DFT results

| compound | symmetry | case | method | ionization potential (IP) [eV] |
|---|---|---|---|---|
| CuInTe$_{2}$ (copper indium telluride) | P$\bar{4}$m2 | nanosheet, N = 5 layers | r²SCAN+D3(BJ) | 4.51 |